Calculated properties

Q: What does rev-vdW-DF2 on r2SCAN+rVV10 geometries give for a-In₂O₃ (over 5 supercells of 105 atoms each) (remark: a learned potential made the glass)?
A: The calculated median band gap E_g at Γ (band tails included) is 0.66 eV.